## Ni4Pr3Ge4 (Immm)
r2SCAN results
minimum Grüneisen parameter of zone-center modes above 50 cm⁻¹: 1.38
mode Grüneisen parameter of the highest-frequency zone-center phonon: 1.75
pressure coefficient dν/dP of the highest optical mode at Γ: 4.38 cm⁻¹ per GPa
highest Γ-point phonon frequency without LO–TO splitting: 269 1/cm
dω/dP of the highest Raman-active mode: 4.20 cm⁻¹ per GPa
bulk modulus under hydrostatic pressure: 108 GPa

## cadmium orthosilicate (R-3)
r2SCAN results
mass density: 5.29 g/cm^3
energy above the lowest-energy combination of other phases: 62 meV atom⁻¹
cohesion energy: 4.61 eV/atom

## MgNi2F6 (P42/mnm)
r²SCAN+U results
total magnetic moment per atom: 0.00 μB/atom

## titanium oxybromide (Pmmn)
r2SCAN results
spectral width of the transparent region above the lowest plasmon frequency: 0.31 eV
hyperbolic bandwidth: 1.89 eV
CIE 1976 a,b chroma: 40
L*: 59
red–green coordinate a*: 27
colour coordinate b*: 30

## PmHCl2 (R3m)
the Bethe-Salpeter equation (on r²SCAN's bands) results
BSE-calculated electron–hole binding energy of the lowest-lying spin-singlet exciton: 0.716 eV
E(S_1) − E(T_1): 242.4 meV
first bright exciton's oscillator strength in its most strongly absorbed polarisation: 12.3 per nm³
total oscillator strength of the lowest bright exciton: 8.23 per nm³
energy spacing from the lowest singlet exciton (S_1) to the first nondark one: 0.000 meV
splitting between the lowest singlet and the lowest bright exciton: 0.000 meV

## two-layer pseudowollastonite (calcium metasilicate)
HSE06 results
calculated electronic band gap: 6.54 eV

## hcp cadmium
r2SCAN results
mass density: 8.43 g/cm^3
energy above the lowest-energy combination of other phases: -5 meV atom⁻¹
DOS at the Fermi level: 0.23 per eV per atom
expt.: density 8.64 g/cm³ (hcp, 293 K)

## AgI2 (C2/m)
the Boltzmann equation for a metal (r²SCAN, scaled by Ziman's formula, with PBEsol's spin-orbit correction) results
phonon-limited resistivity at 77 K from the Ziman formula (r2SCAN, including any spin-orbit correction): 17.91 μΩ·cm

## cadmium indium selenide (P-3m1), (0001) surface
r²SCAN+rVV10 results
surface energy per unit area: 0.13 J/m2

## Mn3Fe (P4/mmm)
r2SCAN results
shear modulus μ: 78 GPa
elastic modulus: 189 GPa

## Pb2SrBaO6 (Pmc21)
Meep, on r²SCAN with the gap of HSE06 results
zone efficiency of a planar lens at 633 nm: 16.2 %

## Ti2ZrSb (Cmcm), (101) surface
r2SCAN results
vacuum work function: 3.61 eV

## Ti3La4O12 (R-3), (11-23) surface
r²SCAN+rVV10 results
surface energy per unit area: 1.46 J/m2

## Sn4SiS6 (Cc)
r²SCAN+rVV10 results
total magnetic moment per atom: 0.00 μB/atom

## AlMg2AgS4 (Pmn21)
HSE06 results
calculated minimum direct energy gap: 3.91 eV

## LaPS (Pnma)
r2SCAN results
heat of formation: -1.90 eV/atom

## PtPd5Ca4P6 (Immm)
the Boltzmann equation for a metal (on r²SCAN's electron-phonon coupling, with PBEsol's spin-orbit correction) results
electron MFP at 300 K (r²SCAN, incl. SOC correction if any): 5.3 nm
intrinsic (phonon-limited) resistivity ρ_e-ph at T = 300 K (r²SCAN plus SOC correction, if any): 62.15 μΩ·cm
r2SCAN resistivity of a square wire of width 8 nm at 300 K, including any spin-orbit correction: 69.9 μΩ·cm
Drude scattering time τ at 300 K: 9.2 fs
resistivity anisotropy ρ_max/ρ_min (r2SCAN, with any spin-orbit correction): 1.94
lowest principal value of ρ_e-ph at 300 K from r2SCAN with any correction for spin-orbit interaction: 52.03 μΩ·cm

## Mg5BaO6 (C2/m)
r2SCAN results
shear modulus μ: 54 GPa
elastic modulus: 142 GPa

## Zr4Sc5N10 (C2/m)
r2SCAN results
smallest eigenvalue of the plasma frequency tensor: 2.34 eV
intermediate-to-maximum principal plasma frequency ratio: 0.83
flat-surface absorptance averaged over the solar spectrum: 70 %
light transmittance τ_v of a layer of thickness 10 nm under daylight illumination: 59 %
negative of the ratio of the real to the imaginary part of the permittivity at 633 nm: 0.00
reflectance R at λ = 633 nm: 25 %

## NiTeO4 (P21/c)
r²SCAN+U results
heat of formation: -1.22 eV/atom

## Ga3NiZr2 (Cm)
r2SCAN results
signed spin polarisation of the current (majority +, minority −): 0.00 %
ω_p,min over all directions: 2.92 eV
plasma frequency maximized over polarization directions: 3.86 eV
product of bulk resistivity and electron mean free path: 18.3 10⁻¹⁶ Ω m²
resistivity–mean free path product along the most favorable axis: 13.6 10⁻¹⁶ Ω m²
ρλ along the worst axis: 22.5 10⁻¹⁶ Ω m²

## Ho3N2Se (P63/mmc), (10-14) surface
r2SCAN results
vacuum work function: 3.22 eV

## barium zinc oxysulfide (Cmcm)
r²SCAN+rVV10 results
mass density: 5.41 g/cm^3
energy above the lowest-energy combination of other phases: -40 meV atom⁻¹
cohesion energy: 4.54 eV/atom

## Cs2WO4 (Pnma), (001) surface
r²SCAN+rVV10 results
surface energy per unit area: 0.30 J/m2